Task: estimate the DFT (PBEsol) result for a single W adatom on Cu(100) with a quarter monolayer of I (remark: not checked against measurements; it may sink or react before it hops; the added element's arrangement is assumed).
Answer: hopping diffusion barrier in the easiest direction 0.882 eV

Q: What does RPBE give for a single Co adatom on Ni(100) (remark: the same calculation in r2SCAN+rVV10 missed its lab check on barriers)?
A: The hopping diffusion barrier in the easiest direction is 0.746 eV and the barrier for exchange with a surface atom is 0.981 eV.

Task: estimate the DFT (PBEsol) result for Al single adatom on one-layer WSe2, 3% biaxial stretch (remark: the same calculation in r2SCAN+rVV10 missed its lab check on barriers).
Answer: hopping diffusion barrier in the easiest direction 0.324 eV

Q: What does RPBE give for one Ge adatom on H-terminated Ru(0001) with H in every fcc hollow (remark: the same calculation in r2SCAN+rVV10 missed its lab check on barriers)?
A: The hopping diffusion barrier in the easiest direction is 0.917 eV.

Q: What does RPBE give for Au/Rh(110) (single adatom) (remark: the same calculation in r2SCAN+rVV10 missed its lab check on barriers)?
A: The hopping diffusion barrier in the easiest direction is 0.440 eV, the hopping diffusion barrier in the second easiest direction is 0.771 eV and the barrier for exchange with a surface atom is 0.948 eV.

Task: estimate the r2SCAN+rVV10 result for an individual hydrogen atom on otherwise adsorbate-free NiSi(010) (Pnma indexing, smallest lattice constant b) (remark: this method missed its lab check on barriers; probably depends on the cell's size; the thin slab distorts; the surface is metastable, as it has a lower form).
Answer: hopping diffusion barrier in the easiest direction 0.734 eV and hopping diffusion barrier in the second easiest direction 0.763 eV

Task: estimate the RPBE result for Nb/Al(111) (single adatom) (remark: the same calculation in r2SCAN+rVV10 missed its lab check on barriers; functionals disagree on its spin).
Answer: hopping diffusion barrier in the easiest direction 0.143 eV and barrier for exchange with a surface atom 0.421 eV

Task: estimate the r2SCAN+rVV10 result for H/Pd(111) (single adatom) (remark: this method missed its lab check on barriers; the slab's magnetism may be an artefact).
Answer: hopping diffusion barrier in the easiest direction 0.156 eV

Q: What does HSE06//r2SCAN+rVV10 give for a single niobium adatom supported on monolayer ZrS2 in the 1T phase (remark: the same calculation in r2SCAN+rVV10 missed its lab check on barriers; the program warned about an electronic state; may depend on the cell and k-mesh)?
A: The hopping diffusion barrier in the easiest direction is 1.446 eV.

Task: estimate the HSE06//r2SCAN+rVV10 result for a lone nickel adatom on monolayer MoTe2 (remark: the same calculation in r2SCAN+rVV10 missed its lab check on barriers; the adatom is metastable, as it's lower once it enters or rearranges the surface; it may sink or react before it hops).
Answer: hopping diffusion barrier in the easiest direction 1.013 eV

Task: estimate the DFT (PBEsol) result for a single Pb adatom on Pt(111) (remark: the same calculation in r2SCAN+rVV10 missed its lab check on barriers).
Answer: hopping diffusion barrier in the easiest direction 0.133 eV

Task: estimate the RPBE result for Ag/Ir(100) (single adatom) (remark: the same calculation in r2SCAN+rVV10 missed its lab check on barriers).
Answer: hopping diffusion barrier in the easiest direction 0.377 eV

Q: What does r2SCAN+rVV10 give for a Si adatom on bare InP(110) (remark: this method missed its lab check on barriers; the adatom is metastable, as it's lower once it enters or rearranges the surface)?
A: The hopping diffusion barrier in the easiest direction is 0.442 eV.

Q: What does RPBE give for F/Re(0001) (single adatom) (remark: the same calculation in r2SCAN+rVV10 missed its lab check on barriers)?
A: The hopping diffusion barrier in the easiest direction is 0.149 eV.

Q: What does r2SCAN+rVV10 give for a lone indium adatom on monolayer MoSe2 (remark: this method missed its lab check on barriers; the program warned about an electronic state)?
A: The hopping diffusion barrier in the easiest direction is 0.097 eV.

Q: What does DFT (PBEsol) give for a single aluminum adatom supported on monolayer PtSe2 in the 1T phase (remark: the same calculation in r2SCAN+rVV10 missed its lab check on barriers)?
A: The hopping diffusion barrier in the easiest direction is 0.363 eV.

Q: What does DFT (PBEsol) give for Zr/Os(0001) (single adatom) (remark: the same calculation in r2SCAN+rVV10 missed its lab check on barriers)?
A: The hopping diffusion barrier in the easiest direction is 0.416 eV.

Task: estimate the rev-vdW-DF2 result for a single Si adatom on TiN(111), with a full layer of F in the places of the next N (remark: the same calculation in r2SCAN+rVV10 missed its lab check on barriers; a lower site was missed; the adatom is metastable, as it's lower once it enters or rearranges the surface; it may sink or react before it hops; functionals disagree on its spin; an idealized termination).
Answer: hopping diffusion barrier in the easiest direction 0.198 eV and hopping diffusion barrier in the second easiest direction 0.198 eV

Task: estimate the rev-vdW-DF2 result for Mn single adatom on graphene, 1.5% biaxial stretch (remark: the same calculation in r2SCAN+rVV10 missed its lab check on barriers).
Answer: hopping diffusion barrier in the easiest direction 0.054 eV

Task: estimate the r2SCAN+rVV10 result for a single Ge adatom on bare wurtzite ZnO(10-10) (remark: this method missed its lab check on barriers; a lower site may have been missed; the adatom is metastable, as it's lower once it enters or rearranges the surface).
Answer: hopping diffusion barrier in the easiest direction 0.208 eV and hopping diffusion barrier in the second easiest direction 1.296 eV

Task: estimate the r2SCAN+rVV10 result for a single iron adatom supported on monolayer SnS2 in the 1T phase (remark: this method missed its lab check on barriers; the search for paths was incomplete; may depend on the cell and k-mesh).
Answer: hopping diffusion barrier in the easiest direction 0.797 eV

Q: What does DFT (PBEsol) give for Zr/Ag(100) (single adatom) (remark: the same calculation in r2SCAN+rVV10 missed its lab check on barriers)?
A: The hopping diffusion barrier in the easiest direction is 0.716 eV and the barrier for exchange with a surface atom is 0.405 eV.

Q: What does RPBE give for one Ag adatom on strained Co(0001) (εxx = εyy = +1.5%) (remark: not checked against measurements)?
A: The hopping diffusion barrier in the easiest direction is 0.038 eV.

Task: estimate the DFT (PBEsol) result for a single Mo adatom on monolayer h-BN under 1.5% of biaxial tension (remark: the same calculation in r2SCAN+rVV10 missed its lab check on barriers; a barrier under about 0.01 eV isn't resolved; the program warned about an electronic state).
Answer: hopping diffusion barrier in the easiest direction 0.003 eV

Task: estimate the r2SCAN+rVV10 result for a single In atom adsorbed on the H-passivated Si(100)-2×1 surface with one H per dimer atom (remark: this method missed its lab check on barriers; may depend on the cell and k-mesh).
Answer: hopping diffusion barrier in the easiest direction 0.262 eV and hopping diffusion barrier in the second easiest direction 0.338 eV

Task: estimate the DFT (PBEsol) result for a single tungsten adatom on titanium (0001) subjected to 3% in-plane biaxial compression (remark: not checked against measurements; a lower route may have been missed; functionals disagree on its spin; the clean slab's structure differs between functionals).
Answer: hopping diffusion barrier in the easiest direction 0.258 eV

Task: estimate the DFT (PBEsol) result for a single Co adatom on V(110) (remark: the same calculation in r2SCAN+rVV10 missed its lab check on barriers; functionals disagree on its spin).
Answer: hopping diffusion barrier in the easiest direction 0.357 eV

Q: What does r2SCAN+rVV10 give for Fe/Mo(211) (single adatom) (remark: this method missed its lab check on barriers; the slab's magnetism may be an artefact)?
A: The hopping diffusion barrier in the easiest direction is 0.497 eV and the barrier for exchange with a surface atom is 1.626 eV.

Task: estimate the RPBE result for Pb/W(110) (single adatom) (remark: the same calculation in r2SCAN+rVV10 missed its lab check on barriers).
Answer: hopping diffusion barrier in the easiest direction 0.268 eV

Q: What does DFT (PBEsol) give for a single Ti adatom on Nb(110) (remark: the same calculation in r2SCAN+rVV10 missed its lab check on barriers; functionals disagree on its spin)?
A: The hopping diffusion barrier in the easiest direction is 0.193 eV.

Q: What does r2SCAN+rVV10 give for a Zn adatom on bare AlN(10-10) (remark: this method missed its lab check on barriers)?
A: The hopping diffusion barrier in the easiest direction is 0.460 eV and the hopping diffusion barrier in the second easiest direction is 0.763 eV.

Task: estimate the RPBE result for a single Cu adatom on Au(111) under 1.5% of biaxial compression (remark: not checked against measurements).
Answer: hopping diffusion barrier in the easiest direction 0.093 eV